SnGeS2 (Cm) | MACE-MPA-0 (machine-learned potential) | formation energy per atom -0.30 eV per atom
Al2PAs (R3m), +3% biaxial strain in the (0001) plane | DFT-PBE | cell volume per atom 23.2 Å³/atom
PtPdTi2Si4 (Pm, No. 6) | WC (remark: doubtful) | near-Fermi-level density of states (DOS, window half-width ≈ 0.2 eV) 0.307 states/eV per atom
Al2GaBN4 (Amm2, No. 38) | HSE06@PBE | theoretical energy band gap 2.96 eV